Computed values

At the HSE level, W-on-Ga substitutional defect near the amorphous HfO2/amorphous InGa3Zn2O8 heterointerface (within non-crystalline InGa3Zn2O8, 1.5 Å from interface no. 1) (remark: one site in one model; shallow levels aren't counted; includes a wider rearrangement of the stack) shows a stable defect charge from VBM to CBM of amorphous InGa3Zn2O8 of 3 e.